Computed values

Crystal  Space group  System  Theory  Remark  Effective mass of electrons [mₑ]
BaSr3Zr4O12  P-42m  -  GLLB-SC  -  0.74
Ga₂CS  I4̄2d, tetragonal  using the Al₂CS cell parameters  DFT (PBEsol)  -  0.34
C₆H₈N₃O₅Re  P1̄, triclinic  -  MGGAC  doubtful  7.28
C₄H₇BrINS₂  Cc, monoclinic  uniaxial ε_[100] = -4.5%, ε⊥ = 0  rVV10  doubtful  7.88